Compound & Symmetry & Case & Functional & Near-Fermi-level density of states (DOS, window half-width ≈ 0.2 eV) [states/eV per atom] \\
\hline
ThCo & - & (001) film, about 8 Å thick, with Pt for the outermost Co & PBEsol & 0.735 \\
V3W3Mo2 & Immm, no. 71 & - & r2SCAN+SOC & 0.535 \\
BaRhPd2Ga4 & R-3m, no. 166 & (11-20) face, film thickness 10.6 Å & r2SCAN+D3(BJ)+SOC & 0.601 \\
ScZrRuCo & F-43m & (110) surface, 4.5 Å film & r2SCAN & 0.703 \\